{"compound": "amorphous SiO2 with 4.1×10¹⁴ OH/cm²", "system": "bis(cyclopentadienyl)dimethylhafnium adsorbed on a full inhibitor layer of trimethoxy(propyl)silane (bound by Si(nPr)(OMe)3 + H* → SiC5H13O2* + CH4O; 2.8 per nm²), 1.45 nm² supercell", "method": "transition-state theory on rev-vdW-DF2//r2SCAN+rVV10", "remark": "not checked against measurements; one patch of a glass that a learned potential made; the slab has a lower form; with estimated vibrations", "log10 of the rate constant of molecular desorption in s⁻¹ (150 °C)": 12.4}